Simulation summary

1. non-crystalline Y2Si2O7, reaction Si-O + H2O → Si-OH + H-O of one molecule with one Si-O bond, at one 1.62 Å bond chosen for a low-energy saddle point, where the Si under attack has 4 O neighbours and the leaving O has 1 Si and 2 Y, its other bonds lying at 94° and 126° to this one: PBE0-D3(BJ) on r²SCAN+rVV10 geometries (remark: the same calculation in r2SCAN+rVV10 missed its lab check on reaction energies; a learned potential made the glass; other bonds change too; the search is unsure in glasses with a metal; the attacked bond doesn't fully break) energy change on reaction, starting from the free gas and the gas-free glass (negative when favoured) 0.13 eV
2. clean Ru(0001) surface, dichlorodimethylsilane adsorbed, in-plane cell area 1.01 nm²: transition-state theory on rev-vdW-DF2//r²SCAN+rVV10 (remark: this method missed its lab check on desorption) Arrhenius activation energy of molecular desorption at 250 °C 0.58 eV, log10 of the molecular desorption rate constant in s⁻¹ at 150 °C 9.4, log10 of the molecular desorption rate constant in s⁻¹ at 250 °C 10.7, log10 of the molecular desorption rate constant in s⁻¹ at 350 °C 11.6, log10 of the molecular desorption rate constant in s⁻¹ at 450 °C 12.2
3. HCl/β-Ga2O3(010) adsorption system, bare surface, coverage 0.73 per nm², reacted: split into Cl (on Ga) and H (on O), 1 Cl-H bond opened: ωB97M-V//r²SCAN+rVV10 (remark: not checked against measurements; the surface is metastable, as it has a lower form; other products may be lower) reactive adsorption energy E_ads vs. gas-phase adsorbate (more negative = stronger binding) -2.95 eV
4. 4H-silicon carbide [P63mc], F at an interstitial site complexed with O at an interstitial site, 4H polytype, charge 0, spin 1/2, about Cs symmetry, nucleus: Si with 4 C at 1.88 to 1.91 Å, 4.6 Å from the atom with the most spin: HSE06 (remark: this charge is never the stable one; the isotropic part lacks core polarization) isotropic hyperfine interaction with the ²⁹Si nucleus -26.4 MHz, A_dip(²⁹Si) (A∥ = A_iso + 2A_dip) -4.70 MHz
5. clean Si(111)-2×2 with adatoms, band of the umbrella of SiH3 bonded to Si (2 modes per cell) at the reacting site after the step Si2H6(g) → SiH3* + SiH3* (at an adatom and the nearest rest atom (bare Si and bare Si)), 1.5 nm² per periodic cell: r²SCAN+rVV10 (remark: the product may have lower forms) harmonic freq. (intensity-weighted avg.) 862 1/cm, harmonic freq. (deuterated, H → D) 640 1/cm
6. TiSi2 growth on silicon-terminated C49-TiSi2(021) (indexed with a < c < b) by thermal ALD with sequential TiBr4 and SiH3Cl pulses, doses: 10 Pa for 2 s then 100 Pa for 10 s, with 5 s purges: a mean-field microkinetic model on r²SCAN+rVV10//rev-vdW-DF2 (worse than guessing on published processes) (remark: this model missed its lab check; some by-products' volatility is assumed; saturation is unsure, as dense layers rebuild the surface) ALD window lower temperature limit, 50–400 °C scan 325 °C, upper temperature limit of the ALD window (scanned from 50 to 400 °C) 400 °C
7. MoSi2 (molybdenum disilicide) [I4/mmm], Au in solid solution, Δμ_i ≤ 0 and vacancy E_f ≥ 0 as the only bounds on the rich limits, no limits from other compounds: PBEsol on r²SCAN geometries (remark: the same calculation in r2SCAN missed its lab check; may not be converged with the cell's size; this route is in doubt) equilibrium activation energy Q for diffusion via Mo vacancies in the Mo-rich limit, measured from its lowest-energy site 11.67 eV, Mo-rich equilibrium activation enthalpy of diffusion via V_Si, with its most stable site as the zero of energy 2.57 eV, Si-rich equilibrium activation enthalpy of diffusion via V_Mo, with its most stable site as the zero of energy 7.87 eV, equilibrium activation energy Q for diffusion via Si vacancies in the Si-rich limit, measured from its lowest-energy site 4.19 eV
8. LuAgPb [P-62m], r2SCAN structure: r²SCAN + SOC (ρ₀λ)_a, constant mean free path 136 ×10⁻¹⁶ Ω m², product of bulk resistivity and electron mean free path for current along c, with constant mean free path 63.4 ×10⁻¹⁶ Ω m², resistivity scaling figure of merit ρλ (constant-λ approximation, from orientation-averaged σ) 98.3 ×10⁻¹⁶ Ω m²
9. aqueous cleavage of the As-O bond of As(OH)2-OAs(OH)2 (a cluster model of the native oxide of a III-V compound of As) by water, +3 explicit H2O, pure H2O, associative: ωB97M-V/SMD//B3LYP-D4 (remark: this method missed its lab check; in ωB97M-V/SMD it lies below a neighboring minimum, so is no barrier from that side) relative Gibbs energy of TS1 (As-O formation, 25 °C, separated reactants taken as zero) 81.1 kJ/mol
10. bare α-Al2O3(0001), C atom (in C3H9OSi; bonded to 3 H and O) of reacted SiMe3(OMe) (split into C3H9OSi (on Al and O) and CH3 (on Al)), coverage 0.73 per nm²: HSE06 ΔSCF on r²SCAN+rVV10 geometries (remark: not checked against measurements; other products may be lower) core-level C 1s binding-energy shift (relative to C bonded to 3 H and O in gaseous SiMe3(OMe)) 0.13 eV
11. [Rh(OH)3(H2O)3]⁰(aq), octahedral, S = 0: ωB97M-V/SMD//B3LYP-D4 with no outer waters energy of the highest occupied molecular orbital -9.206 eV, LUMO energy (may be a diffuse state) 0.595 eV, continuum solvation free energy ΔG_solv -172.8 kJ/mol, net dipole moment 8.58 D
12. hydroxylated (-111) face of monoclinic-phase ZrO2 bearing 4.5 bridging OH groups per square nanometer, N atom (in C7H12HfNO; bonded to 2 C and Hf, and to Zr of the surface) of the adsorbed product of the step O-Hf(C5H5)(NMe2)2* + H2O → O-Hf(C5H5)(NMe2)(OH)* + HNMe2 (earlier: HfCp(NMe2)3 binds at O-H and loses NMe2 as HNMe2), θ = 0.75 nm⁻²: r²SCAN on r²SCAN+rVV10 geometries (remark: the product may have lower forms) net Bader charge of the nitrogen atom in the ground state -1.30 e, Bader charge on N in the core-hole state, including the charge of the hole -1.21 e, Bader electron gain ΔN of the adsorbate in response to core ionization (overestimates the transferred charge) 0.21
13. gas-phase dissociation NHSiMe3 → SiMe3 + NH, parent molecule: trimethylsilylaminyl radical: r²SCAN-D4//ωB97X-D3(BJ) (remark: not checked against measurements) bond strength (BDE, 0 K) 3.84 eV
14. clean GaAs(110), C atom (in C2H5Zn; bonded to 3 H and C) of reacted ZnEt2 (split into C2H5Zn (on As) and C2H5 (on Ga)), θ = 0.74 nm⁻²: r²SCAN ΔSCF on r²SCAN+rVV10 geometries (remark: its lab check passed, but had no case like this; other products may be lower) C 1s XPS binding energy referred to the vacuum level of the surface before adsorption and calibrated to a single measured peak 289.34 eV
15. breakdown of CH3NH2 already adsorbed on Ni/Si-terminated NiSi(111) into CH3* and NH2*: RPBE//rev-vdW-DF2 activation barrier relative to the adsorbed reactant 1.63 eV, transition-state energy referenced to the vapour-phase reactant 0.77 eV
16. gaseous Rh(CO)(NO)⁺, cation of: carbonyl(nitrosyl)rhodium: ωB97M-V//ωB97X-D3(BJ) ground-state 2S + 1 value 2
17. antiparallel PtSe2/GaSe heterobilayer with AbbA BaC stacking (PtSe2 on top), bottom-up stacking notation, uppercase anions, strained into a commensurate 1×1 cell: optB86b-vdW (remark: not checked against measurements) valence band maximum with respect to the top-surface vacuum level -5.622 eV, CB edge position vs. top vacuum level -4.499 eV
18. In-Ga-Zn oxide (amorphous, 2:2:1 metal atomic ratio), O atom (bonded to 1 In, 1 Ga and 1 Zn; 3.16 Å from the defect) at interstitial H (charge +1; as a hydroxyl; nearest metals Zn at 2.4 Å, Zn at 2.4 Å, In at 2.7 Å, In at 3.4 Å and Ga at 3.5 Å): HSE06 on r²SCAN geometries (remark: such values missed their lab check; a learned potential made the glass) ¹⁷O quadrupole coupling C_Q (eQV_zz/h) 6.17 MHz
19. In-Ga-Zn oxide (amorphous, 1:2:1 metal atomic ratio), O atom (bonded to 2 Ga and 1 Zn; 2.55 Å from the defect) at interstitial H (charge -1; as a hydroxyl; nearest metals Zn at 2.5 Å, Zn at 2.5 Å, Zn at 2.5 Å, Ga at 3.2 Å and Ga at 3.2 Å): r2SCAN (remark: not checked against measurements; a learned potential made the glass; metals trap two of the electrons, and in HSE06 such forms are almost never as stable as charge +1; includes a lasting rearrangement of the glass; without the cell's charged background, about 0.2 eV higher per unit of positive charge; with the core hole its sign may differ) O 1s binding energy shift in the initial-state approximation, relative to the O mean in the pristine film 0.43 eV, initial-state O 1s core-level binding energy shift relative to the same atom in the defect-free structure 0.07 eV
20. gas-phase oxidative addition of H2O to Co(CO)3 to form CoH(OH)(CO)3: ωB97M-V//ωB97X-D3(BJ) (remark: this method missed its lab check on activation energies) 298 K activation enthalpy for the doublet channel measured from the separated-reactant asymptote 98.4 kJ/mol
21. amorphous In-Ga oxide (In:Ga = 3:1), O atom (of a hydroxyl; neighbours In at 2.22 Å (which has 6 O), In at 2.26 Å (6 O), In at 2.60 Å (7 O); H at 0.975 Å; 0.97 Å from the defect) at interstitial H (charge +1; as a hydroxyl; nearest metals In at 2.6 Å, In at 2.7 Å, In at 2.8 Å, Ga at 2.9 Å and In at 3.5 Å): HSE06 on r²SCAN geometries (remark: such values missed their lab check; a learned potential made the glass) ¹⁷O quadrupole coupling C_Q (eQV_zz/h) -5.65 MHz, quadrupole asymmetry parameter η 0.05
22. Si-terminated NiSi2(111) surface with one Si atom at 3.0 Å depth replaced by C, C shifts off the site during geometry optimization: BEEF-vdW on rescaled rev-vdW-DF2 geometries (remark: the same calculation in rev-vdW-DF2 missed its lab check on pure metals; a whole plane shifted sideways, so it may depend on the slab's size) ΔE for host + CH4(g) → host with C in place of one Si + 2 H2(g) + Si(s) 4.76 eV
23. gas-phase reaction HfCpCl3 + Si(NH2)4 → Hf(NHSi(NH2)3)CpCl2 + HCl, second reactant: a molecular model of an amino group; surface modeled: silicon nitride: r²SCAN-D4//ωB97X-D3(BJ) (remark: not checked against measurements; the pair has a much lower bound form, so the molecule may stay on the site instead; the new group bends back onto the metal, which a surface may not allow) H(products) − H(reactants) at 298 K 28.6 kJ/mol
24. NbPdSi [Pnma], crystal structure from r2SCAN, cell edges b, a, c in order of increasing length: HSE06 + Boltzmann transport with a constant relaxation time (remark: the same calculation in r2SCAN missed its lab check on Hall coefficients for a constant mean free path) ordinary low-field Hall coefficient R_H for B ∥ a at 295 K (negative for electrons) -5.07 ×10⁻¹⁰ m³/C, initial slope dρ_H/dB of the ordinary Hall resistivity for B ∥ b at 295 K (negative if electron-like) -7.10 ×10⁻¹⁰ m³/C, low-field ordinary R_H (295 K, H ∥ c) -2.59 ×10⁻¹⁰ m³/C, ordinary Hall coefficient R_0 in the weak-field limit at 295 K, averaged over directions (negative for electron-like carriers) -4.92 ×10⁻¹⁰ m³/C